Calculated properties

Hg3Cs2Ge2S8(001) slab (P-1, triclinic), 8.5-Å-thick slab; DFT-PBEsol; EA: 3.77 eV
UAsS (I4/mmm, tetragonal), neutral As-site vacancy, cell size N_atoms = 30; DFT-PBEsol (remark: doubtful); total spin magnetic moment of the cell: 20.79 μB
PtSi2 (platinum silicide) (Pnnm, orthorhombic), (001) surface, 12.5-Å-thick slab; hybrid DFT (HSE06); density of states within about 0.2 eV of the Fermi energy: 0.402 states/eV per atom
Ta4Nb2C3 (tantalum niobium carbide) (P3m1, trigonal), neutral Nb-site vacancy (site 2 of 2), cell size N_atoms = 36; HISS; density of states within about 0.4 eV of the Fermi energy: 0.226 states/eV per atom
ScSCl (Pmmn, orthorhombic), atomically thin sheet, 1 ML; evGW0@PBEsol; calculated direct band gap: 4.854 eV
Pd-Ga-Al compound PdGa4Al (I4/mcm, tetragonal), Ni substituting for Pd, 1-in-4 replacement; DFT (r2SCAN) (remark: doubtful); density of states within about 0.4 eV of the Fermi energy: 0.232 states/eV per atom
Ca-Au-Al compound CaAuAl (P4/nmm, tetragonal), (100) surface, 15.0-Å-thick slab; hybrid DFT (HSE06); workfunction: 3.46 eV
Pt-Ni-Cu compound Pt2NiCu3 (C2/m, monoclinic); vdW-DF-C09 (remark: doubtful: it includes the strain energy of another functional's geometry); formation energy per atom: -0.10 eV atom⁻¹
Co3PtNi3 (P63/m); DFT (r2SCAN); density of states within about 0.4 eV of the Fermi energy: 0.916 states/eV per atom; degree of spin polarisation around E_F: -68.13 %; highest spin moment of any atom: 2.040 μB
Sc5Si2Sb (Fmmm, orthorhombic), Ta substituting for Sc (4-fold site), 1-in-20 replacement; DFT (r2SCAN); density of states within about 0.4 eV of the Fermi energy: 1.076 states/eV per atom
Ni3Ti-type Pd3Ti, Co substituting for Pd (site 1 of 2), 1-in-36 replacement; r²SCAN+SOC; density of states within about 0.4 eV of the Fermi energy: 0.342 states/eV per atom
Ag-Al compound AgAl8 (I4/mmm, tetragonal); DFT-PBEsol; incompressibility: 86 GPa
Ir3Se2Te4(110) slab (C2/m, monoclinic), 15.4-Å-thick slab; DFT-PBEsol; workfunction: 5.01 eV
MgTaRuCo (F-43m), Ir substituting for Co, 1 in 8; HISS; density of states within about 0.4 eV of the Fermi energy: 0.047 states/eV per atom
Fe-Co-Pt compound FeCo4Pt5 (Pmmm, orthorhombic), neutral H interstitial, 40-atom simulation cell, with respect to the elemental phases; DFT (r2SCAN); energy of formation: 0.40 eV
Cu-Al-Ag compound Cu6AlAg (Cmmm, orthorhombic); vdW-DF3-opt1 (remark: doubtful: the k-mesh, or the interpolation on it, may be too coarse); density of states within about 0.4 eV of the Fermi energy: 0.276 states/eV per atom